| Compound | Space group | System | Theory | Remark | Result |
|---|---|---|---|---|---|
| gaseous WOBr4 | - | 10 Pa in a N2 background of 100 Pa | unimolecular rate theory on ωB97M(2)//PBE0-D3(BJ) | the same calculation in ωB97M-V missed its lab check on main-group rates | log10(k_max / s⁻¹) for total one-step unimolecular decomposition at 100 °C, with k_max an upper bound -11.6; log10(k_max / s⁻¹) for total one-step unimolecular decomposition at 200 °C, with k_max an upper bound -6.0; log10(k_max / s⁻¹) for total one-step unimolecular decomposition at 300 °C, with k_max an upper bound -2.6; log10(k_max / s⁻¹) for total one-step unimolecular decomposition at 400 °C, with k_max an upper bound -0.4; T at which k_uni,max = 0.01 s⁻¹ (upper bound, all one-step unimolecular decomposition channels) 325 °C |
| low-density amorphous InGaZnO4 (5.53 g/cm³) | - | Zn atom (bonded to 4 O; 3.44 Å from the defect) at interstitial H (charge -1; as H on metal; nearest metals Zn at 1.7 Å, In at 1.9 Å, Zn at 2.9 Å, In at 2.9 Å and In at 3.4 Å) | DFT-r2SCAN | not checked against measurements; a learned potential made the glass; usually not the lowest form at this charge; without the cell's charged background, about 0.2 eV higher per unit of positive charge; with the core hole its sign may differ | Zn 1s XPS binding energy shift (initial-state approximation) referenced to the mean of all Zn sites in the defect-free film -0.14 eV; Zn 1s BE shift (initial state only, same atom, defective minus pristine) -0.09 eV |
| F-terminated m-HfO2(-111) (18.3 F nm⁻²) | - | ligand transfer F* + SiHCl(CH3)2 → Cl* + SiHF(CH3)2, which hands Cl to a top Hf atom (originally bonded to 5 F and 3 O), 1.31 nm² supercell | rev-vdW-DF2//r2SCAN+rVV10 | r2SCAN+rVV10 missed its lab check on barriers; a lower path may exist; includes a rearrangement after desorption; the starting site has a lower form; the surface is metastable, as it has a lower form | max_(i<j) (Ej − Ei) along the reaction path, including desorption 1.60 eV |
| cubic AsGa | F-43m, no. 216 | uniaxial strain ⊥ (100), zero transverse strain | RPBE | not checked against measurements | ideal strength with lateral strains fixed at zero (first peak in true stress) 15.2 GPa; engineering strain corresponding to the ideal tensile strength 33 % |
| PbS | Fm-3m | cleavage on the (110) plane, cut between atomic planes 2.11 Å apart, with Pb and S outermost on both sides | DFT-r2SCAN | not checked against measurements | unrelaxed work of separation (both surfaces combined) 1.263 J/m2; maximum traction under rigid separation 7.48 GPa; critical opening δc at peak cohesive stress 0.64 Å; rigid W_sep per broken bond 0.50 eV |
| Si DB (back bonds: 2 Ge, 1 O) near the HfO2/SiO2/Si0.75Ge0.25(001) interface (Si0.75Ge0.25 pseudomorphic to Si) | - | 0.4 Å into the Si0.75Ge0.25 from interface 4, the lower (001) face of Si0.75Ge0.25 against SiO2, total charge 0, reaction: among the atoms of Si• + H2S, a step that breaks Hf-S and forms Si-S and Hf-H | RPBE | one path at one site in one model; a more direct path may be much lower; not checked against measurements | ETS relative to neutral DB + H2S(g) 0.74 eV |
| amorphous-phase Ir65N35 | - | melt-and-quench method | DFT-PBEsol | some light atoms bonded to each other; partly a metal with trapped N2 molecules; its elements have begun to separate, so it may depend on the cell's size; not fully relaxed; a learned potential made the glass | gravimetric density 14.8 g/cm³ |
| gas-phase diatomic CrCl dissociating to Cr + Cl | - | - | r2SCAN-D4//ωB97X-D3(BJ) | not checked against measurements | bond dissociation energy D_0 3.84 eV |
| gaseous RhI2 | - | name: rhodium diiodide | r2SCAN-D4//ωB97X-D3(BJ) | not checked against measurements; a ground state's spin is unsure | IP_vert 8.60 eV; IE_ad (rearranged cation structure) 9.08 eV; EA_ad 3.31 eV |
| splitting of chemisorbed PH2 into adsorbed PH and a hydrogen adatom on Si-terminated MoSi2(112) with the tetragonal structure | - | - | rev-vdW-DF2 | not checked against measurements | ΔE of reaction with adsorbates at infinite separation -0.47 eV |
| loss of one H atom from adsorbed SiH2F2 to the surface, forming SiHF2* and H*, on Si-terminated TiSi2 (C54) (111) | - | - | RPBE//rev-vdW-DF2 | the path may rise further; only an estimate, as no saddle converged | transition-state energy relative to the gas-phase reactant 0.22 eV |
| bare Si(100) in the p(2×2) buckled-dimer reconstruction | - | surface Si atom (bonded to 3 Si, and to O of the adsorbate; 0.5 Å below the adsorbate-free surface's top heavy atom) beside intact adsorbed iPrOH, coverage 0.85 × 10¹⁴ cm⁻² | HSE06 ΔSCF on r2SCAN+rVV10 geometries | - | Si 2p3/2 BE (vs. E_vac of the adsorbate-free surface, one-point calibration to experiment) 105.32 eV; Si 2p3/2 chemical shift referenced to the substrate's own Si 2p3/2 line 1.02 eV |
| thiophene adsorbed on amorphous SiO2 with 2.1 OSiMe3 and 2.1 OH per nm² | - | molecular adsorbate, areal density 0.69 nm⁻² | RPBE-D3//r2SCAN+rVV10 | not checked against measurements; one small patch, and a learned potential made the glass; the surface is metastable, as it has a lower form | Ead (negative values indicate attraction to the surface) -0.49 eV |
| amorphous Al2O3 surface with an OH density of 7.2 nm⁻² | - | full inhibitor layer of 1,3-dimethylimidazol-2-ylidene (bound by IMe → IMe*), 0.9 molecules per nm² in a 1.11 nm² surface cell | transition-state theory on ωB97M-V//r2SCAN+rVV10 | r2SCAN+rVV10 missed its lab check on layers' densities and losses; one more molecule would fit; one patch of a glass that a learned potential made; the slab has a lower form | log10 of the rate coefficient for molecular desorption in s⁻¹ at 150 °C -3.3; log10 of the rate coefficient for molecular desorption in s⁻¹ at 250 °C 0.8; log10 of the rate coefficient for molecular desorption in s⁻¹ at 350 °C 3.5; log10 of the rate coefficient for molecular desorption in s⁻¹ at 450 °C 5.5 |
| aqueous complexation of [Co(H2O)6]²⁺ by C2H8N2 yielding [Co(C2H8N2)(H2O)4]²⁺ + 2 H2O | - | ligand, in any protonation state: ethylenediamine | ωB97M-V/C-PCM//B3LYP-D4 with no outer waters | the same calculation in ωB97M-V/SMD missed its lab check | log10 of the association constant at 25 °C 14.4 |
| C40 VSi2 | P6222 | - | DFT-r2SCAN | not checked against measurements | (ħω_p,a)² 5.74 eV²; squared Drude plasma frequency (ħω_p)² along c 12.4 eV² |
| WO3 | P21/c | Ta on W's site, with the pure elements as reservoirs | r2SCAN with HSE06 band edges | not checked against measurements | energy of defect formation with the Fermi level at the gap centre -1.04 eV; energetically most favorable charge state, Fermi level halfway between VBM and CBM -1 e |
| aqueous cleavage of the Si-N bond of Si(NH2)2-NH in the ring Si(NH2)2NH(SiH2NH) (a cluster model of silicon nitride) by water | - | competing associative path, not the lowest found, 3 extra explicit waters, pure water | ωB97M-V/C-PCM//B3LYP-D4 | this method missed its lab check; ωB97M-V's Si-N barriers are far below those from measured etch rates | Gibbs free energy of activation ΔG‡ at 25 °C for the greatest climb from the reactants or any previously reached minimum 81.7 kJ/mol |
| CH2CHCHCH/Rh(111) | - | - | RPBE//rev-vdW-DF2 | the same calculation in rev-vdW-DF2 missed its lab check | reaction energy of formation from gaseous CH4 and gaseous H2 4.50 eV |
| bilayer van der Waals heterostructure of ZrS2 on GaSe with parallel AbbA BcA stacking | - | stacking order: bottom → top, anions: uppercase, in-plane lattices: strained to match | r2SCAN+rVV10 | not checked against measurements | vertical distance between the nearest atomic planes of adjacent layers 3.152 Å; electrostatic potential difference (vacuum above minus vacuum below) -55.9 mV; ω_shear (rigid layers) 16.2 cm⁻¹; rigid-layer LBM frequency 32.6 cm⁻¹; interlayer electron transfer (bottom to top) 1.87 ×10¹² cm⁻² |
| process PtOBr2(g) + e⁻ → PtBr2(g) + O⁺(g) + 2e⁻ | - | - | CCSD(T)//ωB97X-D3(BJ) | not checked against measurements; a ground state's spin is unsure | Eth (thermochemical, 0 K) 16.02 eV |
| the reaction AlH2* → AlH* + H* on Al/Co-terminated CoAl(110) | - | - | rev-vdW-DF2 | - | Al-H bond length in the transition state (breaking bond) 2.32 Å; rigid-slab imaginary frequency at the first-order saddle point, given as a positive number 402 cm⁻¹; total net Bader charge of the adsorbed species in the TS geometry 0.64 e |
| Si2H6 on Cl-terminated Si0.5Ge0.5(100)-(2×1), with one Cl per dimer atom | - | coverage 0.82 per nm², reacted: split into SiH3Cl (with Cl from the surface, unbound) and SiH3 (on Ge), 1 Si-Si bond opened | RPBE-D3//r2SCAN+rVV10 | not checked against measurements; one random arrangement of the alloy; other products may be lower | reactive adsorption energy E_ads vs. gas-phase adsorbate (more negative = stronger binding) -0.82 eV |
| the aqueous cleavage of the Ga-Sb bond of Ga(OH)2(H2O)-SbH2 (a cluster model of GaSb) by HF | - | 3 further explicit waters, etchant at 1 mol/L, a path on which the metal first binds the new group | r2SCAN-D4/SMD//B3LYP-D4 | this method missed its lab check; includes the metal's uptake of water; the metal may hold too few waters | Gibbs free energy change from the separated reactants to the product complex at 25 °C -10.1 kJ/mol |
| additional zinc atom in the amorphous Al2O3 matrix | - | lowest-energy site per supercell, averaged over supercells | HSE06 on r2SCAN geometries | not checked against measurements; a learned potential made the glass | ε(2+/0) − Ev 3.71 eV |
| nonpolar orthorhombic Pbcn polymorph of HfO2 at an Mn cation fraction of 6.25% and a compensating O-vacancy site fraction of 3.12% | - | stress-free, Hf30Mn2O62 SQS supercell, one configuration | DFT-r2SCAN | not checked against measurements | smallest pseudocubic lattice constant 4.912 Å; length of the middle pseudocubic axis 5.231 Å; max(apc, bpc, cpc) 5.722 Å |
| the gas-phase dissociative ionization e⁻ + PbBr3 → PbBr2 + Br⁺ + 2 e⁻ | - | - | B2GP-PLYP-D3(BJ)//ωB97X-D3(BJ) | not checked against measurements | Eth (thermochemical, 0 K) 12.49 eV |
| Zn-Zr co-doped wurtzite AlN with 16.7% Zn and 16.7% Zr on the cation sites | - | film orientation (0001), 0% biaxial strain, Al32Zn8Zr8N48 simulation cell, one quasi-random structure | r2SCAN+rVV10 | - | effective coordination number around Al 3.9; mean Al bond length 1.899 Å; effective coordination number around Zn 3.9; mean Zn bond length 2.037 Å; effective coordination number around Zr 4.0; mean Zr bond length 2.064 Å |
| dissociation of adsorbed cyclo[C(C(CH)(CH3))CHCHC(CH3)CHCH] into cyclo[C(C(C)(CH3))CHCHC(CH3)CHCH]* and H* on Ru(0001) | - | - | harmonic transition-state theory on rev-vdW-DF2 | this method missed its lab check on barriers | log10 kf(200 °C) in s⁻¹ 10.3; log10 kf(300 °C) in s⁻¹ 10.9; log10 kf(400 °C) in s⁻¹ 11.2; log10 of the reverse rate constant in s⁻¹ at 300 °C, per site at unit coverages 8.0 |
| the reaction Mo((CH3)3CN)2(N(CH3)2)2* → Mo((CH3)3CN)2(N(CH3)2)* + N(CH3)2* on Mo(110) precovered with 4.6 O per nm² | - | 1.75 nm² cell | rev-vdW-DF2 | this method missed its lab check on clean surfaces' barriers | reaction barrier measured from the adsorbed reactant 0.60 eV; transition-state energy relative to the gas-phase reactant -3.49 eV; TS energy shift, covered minus clean surface, gas-referenced 0.48 eV |
| V_O + F near the interface of a-HfO2 on a-InGaZn4O7 | - | z = 0.9 Å into amorphous InGaZn4O7, with z = 0 at interface 2 | DFT-HSE06 | one site in one model; a nearby site is lower; a lower state of another sort isn't counted; a lower structure may be missing; not checked against measurements | E_reaction (passivation, F2 reservoir) at EF = E_midgap of amorphous InGaZn4O7, negative for exothermic -4.66 eV; ΔE of the reaction defect + HF → passivated defect + 1/2 H2 at EF = midgap of amorphous InGaZn4O7 (ΔE < 0 exothermic) -1.75 eV |
| the gas-phase dissociative electron attachment e⁻ + PH2(OH) → PH2⁻ + OH | - | - | CCSD(T)//ωB97X-D3(BJ) | not checked against measurements | Eth (thermochemical, 0 K) 2.53 eV |